Computed values

Calculations on a surface O atom (bonded to 3 Hf, and to Si of the adsorbate; 1.4 Å below the adsorbate-free surface's top heavy atom) beside intact adsorbed SiH3(NEt2) on hydroxylated monoclinic HfO2(-111) surface (2.3 terminal OH/nm², 2.3 bridging OH/nm²) (coverage 0.76 per nm²) with r2SCAN on r2SCAN+rVV10 geometries yield a Bader charge of O (ground state) of -1.46 e and a Bader charge of O (with the core hole, counting its charge) of -0.89 e.